{"compound": "trigonal B2NP", "space_group": "P3m1", "method": "N12", "calculated lowest direct bandgap [eV]": 1.110}
{"compound": "orthorhombic Mg3ZrTi2Pd6", "space_group": "Immm", "method": "EAM (force field)", "K0 [GPa]": 145}
{"compound": "Bi2SnSe5", "space_group": "P1", "method": "rVV10", "formation energy per atom [eV/atom]": -0.2}
{"compound": "α-germanium nitride", "system": "+1.2% [11-20] uniaxial strain", "method": "HSE06", "calculated lowest direct bandgap [eV]": 3.747}
{"compound": "CaHgF4", "space_group": "P4/mmm", "method": "r²SCAN+D3(BJ)", "electron effective mass m* [m₀]": 0.52}
{"compound": "trigonal Ti2WC2Si", "space_group": "P3m1", "method": "PET-MAD-S 1.6 (machine-learned potential)", "K0 [GPa]": 190}
{"compound": "tetragonal Au2AgZn", "space_group": "P4/mmm", "method": "SOGGA", "remark": "doubtful", "average Fermi velocity [10⁵ m/s]": 10.93}
{"compound": "monoclinic Pb3Se4", "space_group": "C2/m", "system": "in the unit cell of Sn3Se4", "method": "HSE12s+SOC", "calculated energy band gap [eV]": 0.0}
{"compound": "trigonal ZnHfN2", "space_group": "P3m1", "system": "+3% [0001] uniaxial strain", "method": "DD-r²SCANH", "calculated lowest direct bandgap [eV]": 3.617}
{"compound": "monoclinic MgCd2BiClI2", "space_group": "Pm", "method": "PBEsol", "formation energy per atom [eV/atom]": -0.6}
{"compound": "Cs2AuInH6", "space_group": "Cm", "method": "r²SCAN", "cell volume per atom [Å^3/atom]": 22}
{"compound": "orthorhombic Zn2PtAg", "space_group": "Pmmm", "method": "PBEsol", "cell volume per atom [Å^3/atom]": 15}